crystal	system	method	remark	reaction energy of the conversion [eV]
bare (010) face of beta-phase Ga2O3	reaction Ga* + NbF5(g) → [1 Nb in Ga's place, with 2 F adsorbed]* + GaF3(g) at a top Ga atom (originally bonded to 3 O), 1.37 nm^2 surface supercell	rev-vdW-DF2//r²SCAN+rVV10	not checked against measurements; the surface is metastable, as it has a lower form	-1.62